DFT results

Formula; Space group; System; Functional; Remark; Result; expt.
CuEu₂P₂Pd; P-6m2, hexagonal; -; PBEsol+SOC; -; "near-Fermi-level density of states (DOS, window half-width ≈ 0.2 eV) 2.055 states/eV per atom; largest single-site spin moment (m_max) 6.419 μ_B; magnitude of the largest atomic orbital magnetic moment 0.507 μ_B"; -
AuInPt; Imma, orthorhombic; -; LDA (VWN); -; near-Fermi-level density of states (DOS, window half-width ≈ 0.2 eV) 0.208 states/eV per atom; -
LaMgPtGe2; I-4m2; on the lattice of SrMgPtGe2; HSE06 hybrid DFT; -; near-Fermi-level density of states (DOS, window half-width ≈ 0.2 eV) 0.201 states/eV per atom; -
CuRu₂Ta; I-4m2, tetragonal; lattice fixed to that of TaRu₂Pt; r2SCAN+rVV10; -; "near-Fermi-level density of states (DOS, window half-width ≈ 0.2 eV) 0.758 states/eV per atom; average Fermi velocity 3.197 10⁵ m/s; spin polarisation in the vicinity of the Fermi level 16.43 %; largest single-site spin moment (m_max) 0.835 μ_B"; -
AlCaCuZn; R3m, rhombohedral; -; HSE06 hybrid DFT; -; "near-Fermi-level density of states (DOS, window half-width ≈ 0.2 eV) 0.322 states/eV per atom; average Fermi velocity 7.822 10⁵ m/s"; -
HfSi₆VW; Fmm2, orthorhombic; -; r2SCAN-L; -; near-Fermi-level density of states (DOS, window half-width ≈ 0.2 eV) 0.241 states/eV per atom; -
NbO₄Sr₂; I4/mmm, tetragonal; +1% axial strain in the [110] direction; GGA-PBEsol; -; "near-Fermi-level density of states (DOS, window half-width ≈ 0.2 eV) 0.401 states/eV per atom; E_strain 0.602 meV/atom; uniaxial stress σ (positive in tension) 1.300 GPa"; -
Ta3W2Nb; P4/mmm; -; GGA-PBEsol; -; "near-Fermi-level density of states (DOS, window half-width ≈ 0.2 eV) 0.930 states/eV per atom; isotropic shear modulus μ (Hill approximation) 65.08 GPa; polycrystalline Young's modulus (Hill) 178.6 GPa; elastic tensor component C11 340.5 GPa; elastic tensor component C12 188.4 GPa; elastic tensor component C13 178.5 GPa"; -
Co₂Mo; Immm, orthorhombic; (001) biaxial strain, ε = +1%; r2SCAN meta-GGA; -; "near-Fermi-level density of states (DOS, window half-width ≈ 0.2 eV) 0.799 states/eV per atom; average Fermi velocity 3.530 10⁵ m/s; spin polarisation in the vicinity of the Fermi level -36.62 %; largest single-site spin moment (m_max) 1.444 μ_B; E_strain 3.030 meV/atom; mean in-plane stress σ∥ (positive = tensile) 3.910 GPa"; -
corundum-type vanadium(III) oxide; R-3c, rhombohedral; -; OFR2; -; "near-Fermi-level density of states (DOS, window half-width ≈ 0.2 eV) 0.659 states/eV per atom; spin polarisation in the vicinity of the Fermi level 98.48 %; largest single-site spin moment (m_max) 1.870 μ_B"; ordered moment 1.2 μB (for V)
MoRu₃Ti₄; P4/mmm, tetragonal; -; vdW-DF-C09; -; near-Fermi-level density of states (DOS, window half-width ≈ 0.2 eV) 0.615 states/eV per atom; -
AgInNi₄; Cmmm, orthorhombic; -; GGA-PBEsol; -; "near-Fermi-level density of states (DOS, window half-width ≈ 0.2 eV) 1.273 states/eV per atom; isotropic shear modulus μ (Hill approximation) 56.77 GPa; polycrystalline Young's modulus (Hill) 153.4 GPa; polycrystalline Poisson's ratio ν (Hill average) 0.351; polycrystalline longitudinal sound velocity 5.001 km/s; speed of sound (shear waves, polycrystal) 2.398 km/s"; -
HfK₂O₆Ru; Fm-3m, cubic; -; GGA-PBEsol; -; "near-Fermi-level density of states (DOS, window half-width ≈ 0.2 eV) 0.487 states/eV per atom; spin polarisation in the vicinity of the Fermi level 5.28 %; largest single-site spin moment (m_max) 0.108 μ_B"; -
Nb8Pd; I4/mmm; -; SG4; -; near-Fermi-level density of states (DOS, window half-width ≈ 0.2 eV) 0.873 states/eV per atom; -
Au₄Sc; I4/m, tetragonal; +1.6% axial strain in the [110] direction; GGA-PBEsol; -; "near-Fermi-level density of states (DOS, window half-width ≈ 0.2 eV) 0.274 states/eV per atom; E_strain 1.535 meV/atom; uniaxial stress σ (positive in tension) 1.805 GPa"; -
Ti2ZrNi; P4/mmm; on the lattice of Ti2NbNi; DFT-LDA; -; "near-Fermi-level density of states (DOS, window half-width ≈ 0.2 eV) 0.997 states/eV per atom; average Fermi velocity 2.891 10⁵ m/s"; -
Y3GaN; Pm-3m; +1.6% uniaxial strain along [001]; DFT-LDA; -; "near-Fermi-level density of states (DOS, window half-width ≈ 0.2 eV) 0.346 states/eV per atom; E_strain 3.137 meV/atom; uniaxial stress σ (positive in tension) 3.159 GPa"; -
TaV2Ge6; C222; on the lattice of TaNb2Ge6; r2SCAN+SOC; -; near-Fermi-level density of states (DOS, window half-width ≈ 0.2 eV) 0.504 states/eV per atom; -
Al₂IrRu₂Ti; Cmmm, orthorhombic; -; BEEF-vdW; -; near-Fermi-level density of states (DOS, window half-width ≈ 0.2 eV) 0.368 states/eV per atom; -
AlGa₂Pd₂Y; P-3m1, trigonal; -; WC; -; near-Fermi-level density of states (DOS, window half-width ≈ 0.2 eV) 0.486 states/eV per atom; -
AlGeTe₂; R-3m, rhombohedral; lattice fixed to that of InGeTe₂; optB86b-vdW; -; "near-Fermi-level density of states (DOS, window half-width ≈ 0.2 eV) 0.429 states/eV per atom; average Fermi velocity 6.960 10⁵ m/s"; -
Cu₂Si; Cmcm, orthorhombic; -; r2SCAN meta-GGA; -; "near-Fermi-level density of states (DOS, window half-width ≈ 0.2 eV) 0.191 states/eV per atom; orientationally averaged unscreened plasma frequency 5.528 eV; direction-averaged resistivity scaling figure of merit (ρ0λ) 15.33 10⁻¹⁶ Ω m²; relative total energy (P-62m phase taken as zero) -7.07 meV/atom"; -
Al₅Mo₃; Cmmm, orthorhombic; -; WC; -; near-Fermi-level density of states (DOS, window half-width ≈ 0.2 eV) 0.668 states/eV per atom; -
rock-salt hafnium nitride; -; +5.4% shear deformation between [001] and [110]; GGA-PBEsol; -; "near-Fermi-level density of states (DOS, window half-width ≈ 0.2 eV) 0.286 states/eV per atom; average Fermi velocity 11.11 10⁵ m/s; E_strain 13.22 meV/atom; shear stress 6.909 GPa"; -
MgScTa; P3m1, trigonal; -; HSE12; -; "near-Fermi-level density of states (DOS, window half-width ≈ 0.2 eV) 0.323 states/eV per atom; average Fermi velocity 4.831 10⁵ m/s; isotropic shear modulus μ (Hill approximation) 42.98 GPa; polycrystalline Young's modulus (Hill) 110.8 GPa; elastic tensor component C11 180.4 GPa; elastic tensor component C12 74.10 GPa"; -
NbSe4; P4/mcc; -; SG4; -; near-Fermi-level density of states (DOS, window half-width ≈ 0.2 eV) 0.265 states/eV per atom; -
AgPdY₂; Fm-3m, cubic; -; r2SCAN+rVV10; -; "near-Fermi-level density of states (DOS, window half-width ≈ 0.2 eV) 0.657 states/eV per atom; average Fermi velocity 5.770 10⁵ m/s"; -
trigonal barium disilicide; P-3m1, trigonal; (0001) biaxial strain, ε = +1.5%; r2SCAN meta-GGA; -; "near-Fermi-level density of states (DOS, window half-width ≈ 0.2 eV) 0.308 states/eV per atom; average Fermi velocity 5.613 10⁵ m/s; orientationally averaged unscreened plasma frequency 3.441 eV; ωp (basal plane) 3.711 eV; intraband plasma frequency ωp (E ∥ c) 2.823 eV; direction-averaged resistivity scaling figure of merit (ρ0λ) 27.61 10⁻¹⁶ Ω m²"; -
O₂PdRh; R-3m, rhombohedral; -3% strain along [11-20], no Poisson relaxation; revTPSS; -; near-Fermi-level density of states (DOS, window half-width ≈ 0.2 eV) 0.141 states/eV per atom; -
1T-silicon ditelluride; -; (0001) biaxial strain, ε = -1.2%; MS-PBEl; doubtful; "near-Fermi-level density of states (DOS, window half-width ≈ 0.2 eV) 0.412 states/eV per atom; average Fermi velocity 5.743 10⁵ m/s"; -
TaNiCu4; F-43m; -; DFT-LDA; -; near-Fermi-level density of states (DOS, window half-width ≈ 0.2 eV) 0.634 states/eV per atom; -
Sc3FeO; Pm-3m; -; SOGGA11; -; "near-Fermi-level density of states (DOS, window half-width ≈ 0.2 eV) 1.202 states/eV per atom; spin polarisation in the vicinity of the Fermi level 19.78 %; largest single-site spin moment (m_max) 2.171 μ_B"; -